Simulation summary

reaction MoCp(CO)2* → Mo(CO)2* + (Cp)* on Mo(110) precovered with 11.4 O per nm², simulation cell of 1.75 nm² in the surface plane
functional: RPBE//rev-vdW-DF2
remark: the layer has a lower arrangement that the search missed; the barrier may be far too high, as the path may not begin at the reactant's lowest pose
activation barrier from the adsorbed reactant: 4.03 eV

Ti at the Σ11 (113)[1-10] STGB in fcc Al, sitting substitutionally on Al positions, solute excess counted as 7.56 solute atoms per nm²
functional: PBEsol + Landauer transport
remark: the same calculation in r2SCAN missed its lab check on pure metals' clean boundaries; may not be converged
specific resistance added to the clean boundary's: 0.959 fΩ m²
specific resistance: 1.25 fΩ m²
mean electron reflection probability: 65.4 %
Landauer conductance per area: 0.5239 ×10¹⁵ S/m²